GeSn3O8 [P3]
functional: MACE-MPA-0+D3(BJ) (machine-learned potential)
formation energy per atom: -1.52 eV per atom

B2 NiAl
functional: SevenNet-l3i5 (machine-learned potential)
formation energy per atom: -0.68 eV per atom
experiment: formation enthalpy = -117.6 kJ/mol (298 K, solid alloy from solid Ni and Al)

Ge3C [R3m]
functional: DFT (PBE)
mean density of states in a window of roughly ±0.2 eV centred on E<sub>F</sub>: 0.139 states/eV per atom

AlBP<sub>2</sub> [C2/m], (100) facet, 11.8 Å thick film
functional: r2SCAN meta-GGA
mean density of states in a window of roughly ±0.2 eV centred on E<sub>F</sub>: 0.252 states/eV per atom

Ni<sub>2</sub>Pd<sub>2</sub>Pt<sub>2</sub>Si<sub>3</sub> [Amm2]
functional: r2SCAN meta-GGA
mean density of states in a window of roughly ±0.4 eV centred on E<sub>F</sub>: 0.226 states/eV per atom
mixing energy relative to Pd<sub>4</sub>Pt<sub>2</sub>Si<sub>3</sub> and Ni<sub>4</sub>Pt<sub>2</sub>Si<sub>3</sub> in the Amm2 structure: 52.22 meV atom⁻¹

PbTaSi<sub>2</sub>C<sub>2</sub>Ge<sub>2</sub> [P2]
functional: WC
remark: doubtful: it includes the strain energy of another functional's geometry
formation energy per atom: 0.49 eV per atom

tellurobismuthite (Bi<sub>2</sub>Te<sub>3</sub>), 2D sheet, 1-layer
functional: rev-vdW-DF2
CBM effective mass: 0.09 m_0

ZrAl3-type Pd<sub>3</sub>Tl, neutral H interstitial (H<sub>i</sub>), supercell size: 32 atoms
functional: r2SCAN meta-GGA
maximum displacement of a host atom from its unrelaxed position: 0.019 angstrom

Sn<sub>2</sub>Ge<sub>4</sub>Se<sub>3</sub>Te<sub>3</sub> [Cm], (010) facet, 6.3 Å thick film
functional: r2SCAN meta-GGA
theoretical bandgap: 0.64 eV

Be2Cr [P63/mmc], (10-10) surface, 10.9 Å film
functional: vdW-DF-cx
remark: doubtful: it includes the strain energy of another functional's geometry
surface energy σ: 4.05 J m-2

marcasite-type OsP2 [Pnnm], neutral P vacancy, 24-atom cell
functional: r2SCAN+rVV10
theoretical largest E<sub>g</sub> near the Fermi energy: 0.601 eV
theoretical energy gap between occupied and unoccupied states: 0.000 eV
experiment: undoped OsP2 (Pnnm): optical gap = 1.2 eV (ceramic, 298 K, approximate, sintered sample, diffuse reflectance)

B1 CsI, neutral I-site vacancy (V<sub>I</sub>), in the cesium-rich limit, using a cell of 32 atoms
functional: MACE-MPA-0 (machine-learned potential)
formation energy: -0.33 eV

Mg3ZnO4 [P2/m], Ga substituting for Zn, 1 in 4
functional: DFT (PBE)
ΔE<sub>sub</sub>: 1.24 eV

RuNiCu<sub>3</sub> [I4mm], (110) facet, 3.6 Å thick film
functional: DFT-LDA
total magnetic moment per atom: 0.16 μB/atom

In5AlN6 [P3m1], neutral Al interstitial, 36-atom cell, from the pure elements
functional: PET-OMat-S (machine-learned potential)
formation energy: 2.15 eV

Be<sub>6</sub>ZnCdO<sub>8</sub> [Imm2]
functional: vdW-DF
formation energy per atom: -2.30 eV per atom